formula & symmetry & case & method & remark & result \\
\hline
tetragonal Mg5S3Te2 (100) surface & I-4m2, tetragonal & 4.3 Å film & DFT (PBE) & - & IP 4.9 eV \\
hexagonal chromium nitride CrN (11-20) surface & P-6m2, hexagonal & 8.0 Å film & DFT (PBE) & - & average distance from each atom to its closest neighbor 1.965 Å; film thickness measured between the outermost atomic centers 6.676 Å; minimum nearest-neighbour distance 1.894 Å \\
hcp Ir (0001) surface & P6_3/mmc, hexagonal & 20.0 Å film & r2SCAN meta-GGA & - & D(E) averaged from about 0.2 eV below to about 0.2 eV above EF 1.321 states/eV per atom \\
TaNbC2 & P-6m2 & - & r2SCAN meta-GGA & - & unit-cell edge length a 3.697 Å; cell length c 4.430 Å; ρ 9.431 g/cm^3; average distance from each atom to its closest neighbor 2.135 Å; minimum nearest-neighbour distance 2.135 Å \\
M'-TaLuO4 & - & - & r2SCAN meta-GGA & - & conduction-band effective mass 2.03 mₑ \\
monoclinic AlB3Sb2As2 & Pm, monoclinic & - & MACE-MPA-0 (machine-learned potential) & - & aggregate compressional wave velocity VP 5.163 km/s; shear sound speed (polycrystalline) 2.671 km/s; θD^el 336.4 K \\
rhombohedral Al2PAs (11-20) surface & R3m, rhombohedral & 11.8 Å film & SevenNet-0 (machine-learned potential) & - & E_surf 0.7 J/m2 \\
orthorhombic intermetallic AgCu2Sn (001) surface & Cmcm, orthorhombic & 6.6 Å film & DFT (PBEsol) & - & average distance from each atom to its closest neighbor 2.681 Å; film thickness measured between the outermost atomic centers 4.724 Å; minimum nearest-neighbour distance 2.605 Å \\
tetragonal tantalum silicide Ta2Si (101) surface & I4/mcm, tetragonal & 3.9 Å film & DFT (PBEsol) & - & D(E) averaged from about 0.2 eV below to about 0.2 eV above EF 0.866 states/eV per atom \\
trigonal indium gallium aluminum nitride In2GaAl3N6 (10-10) surface & P31m, trigonal & 4.9 Å film & DFT (PBE) & - & E_surf 1.6 J/m2 \\
tetragonal ZrHfGe2O8 & I-4, tetragonal & Li_i^0, 24-atom cell, from the pure elements & r2SCAN+rVV10 & doubtful: it includes the strain energy of another functional's geometry & formation energy E_f 1.3 eV \\
HfZrO4 & C2/m & sheet, 1 layer & GLLB-SC & doubtful & orientationally averaged effective hole mass (harmonic average) 2.159 mₑ \\
trigonal Zn5HgSeTe5 & P3m1, trigonal & Ga_Zn (site 2 of 5), 1 in 15 & SevenNet-l3i5 (machine-learned potential) & - & substitutional energy 0.4 eV \\
hexagonal intermetallic Pt2Sn3 (0001) surface & P6_3/mmc, hexagonal & 19.5 Å film & DFT (PBEsol) & - & average distance from each atom to its closest neighbor 2.719 Å; film thickness measured between the outermost atomic centers 17.58 Å; minimum nearest-neighbour distance 2.678 Å \\
trigonal magnesium zinc oxide MgZn3O4 (11-20) surface & P3m1, trigonal & 4.9 Å film & r2SCAN+rVV10 & - & E_surf 1.4 J/m2 \\
rhombohedral ZnGeN2 (11-20) surface & R3m, rhombohedral & 4.8 Å film & vdW-DF2 & doubtful: it includes the strain energy of another functional's geometry & E_surf 1.3 J/m2 \\